DFT results

antiperovskite La3InN (#221), -1% (001) biaxial strain | DFT (r2SCAN) | density of states within about 0.2 eV of the Fermi level: 0.439 states/eV per atom | energy relative to the unstrained cell: 2.644 meV/atom | mean in-plane stress, positive in tension: -1.562 GPa
PdAuSn6Bi2 (#3), -2.4% (100) biaxial strain | DFT (PBEsol) (remark: doubtful) | density of states within about 0.2 eV of the Fermi level: 0.408 states/eV per atom
Ru2PtNi (#99), (001)-plane biaxial strain: +2.4%, cell clamped out of plane | DFT (PBE) | density of states within about 0.2 eV of the Fermi level: 1.372 states/eV per atom | mean Fermi velocity: 3.377 10⁵ m/s | energy relative to the unstrained cell: 25.93 meV/atom | mean in-plane stress, positive in tension: 12.19 GPa
AuGa3 (#139) | DFT (PBEsol) | density of states within about 0.2 eV of the Fermi level: 0.388 states/eV per atom | mean Fermi velocity: 12.57 10⁵ m/s | energy relative to the Amm2 structure: 29.72 meV/atom
cubic antiperovskite Ni3GaN | AM05 | density of states within about 0.2 eV of the Fermi level: 0.390 states/eV per atom
rock-salt NbC | rSCAN | density of states within about 0.2 eV of the Fermi level: 0.349 states/eV per atom | mean Fermi velocity: 8.467 10⁵ m/s
AgCu2Sn (Pmn21) | DFT-LDA | density of states within about 0.2 eV of the Fermi level: 0.288 states/eV per atom
SbAl3P3As (#25) | DFT (PBE) | density of states within about 0.2 eV of the Fermi level: 0.223 states/eV per atom
TiCu (#187), under 2.5 GPa pressure | DFT (PBE) | density of states within about 0.2 eV of the Fermi level: 1.032 states/eV per atom | mean Fermi velocity: 3.006 10⁵ m/s
CaBeTiPb2 (#129) | r²SCAN+rVV10 | density of states within about 0.2 eV of the Fermi level: 0.333 states/eV per atom | spin polarisation near the Fermi level: -14.77 % | largest spin moment on one atom: 1.299 μB
ReSSe (#186), under 2 GPa pressure | DFT-LDA (remark: doubtful: the k-mesh, or the interpolation on it, may be too coarse) | density of states within about 0.2 eV of the Fermi level: 0.695 states/eV per atom
Ga2AlC2 (#139) | DFT-LDA | density of states within about 0.2 eV of the Fermi level: 0.329 states/eV per atom
CdZn2Sn (#216) | PW91 (remark: doubtful: the k-mesh, or the interpolation on it, may be too coarse) | density of states within about 0.2 eV of the Fermi level: 0.344 states/eV per atom
TaNb2C3 (#38) | DFT (PBEsol) | density of states within about 0.2 eV of the Fermi level: 0.826 states/eV per atom
Ru2B3 (#194) | TPSS | density of states within about 0.2 eV of the Fermi level: 0.205 states/eV per atom
ZrCu2Cd (#225) | DFT (PBE) | density of states within about 0.2 eV of the Fermi level: 0.367 states/eV per atom | mean Fermi velocity: 5.351 10⁵ m/s | shear modulus (Hill average): 50.61 GPa | Young's modulus (Hill average): 132.3 GPa | elastic constant C11: 153.2 GPa | elastic constant C12: 94.60 GPa
PtCu3 (Pm-3m), on the lattice of PtNi3 | DFT (PBE) | density of states within about 0.2 eV of the Fermi level: 0.452 states/eV per atom | shear modulus (Hill average): 70.31 GPa | Young's modulus (Hill average): 191.2 GPa | elastic constant C11: 275.9 GPa | elastic constant C12: 202.3 GPa | elastic constant C44: 108.3 GPa
MgSn2CdS4 (#65) | DFT (PBE) | density of states within about 0.2 eV of the Fermi level: 0.140 states/eV per atom
ScHf2Nb (Pmm2), -3% biaxial strain in the (001) plane | DFT (PBE) | density of states within about 0.2 eV of the Fermi level: 1.054 states/eV per atom | mean Fermi velocity: 2.623 10⁵ m/s | energy relative to the unstrained cell: 22.43 meV/atom | mean in-plane stress, positive in tension: -5.663 GPa
AlB2 (#191) | DFT (PBE) | density of states within about 0.2 eV of the Fermi level: 0.123 states/eV per atom
cubic VC | DFT (PBE) | density of states within about 0.2 eV of the Fermi level: 0.574 states/eV per atom | mean Fermi velocity: 4.604 10⁵ m/s
NbS2, two-dimensional structure, fixed NbSe2 cell | DFT (PBEsol) | density of states within about 0.2 eV of the Fermi level: 1.006 states/eV per atom
Ti3P2Te3 (P-62m) | DFT (r2SCAN) (remark: doubtful) | density of states within about 0.2 eV of the Fermi level: 0.521 states/eV per atom
NbWS2Se2 (#187), +2% (0001) biaxial strain | GFN1-xTB (tight binding) | density of states within about 0.2 eV of the Fermi level: 0.844 states/eV per atom | energy relative to the unstrained cell: 7.518 meV/atom | mean in-plane stress, positive in tension: 3.264 GPa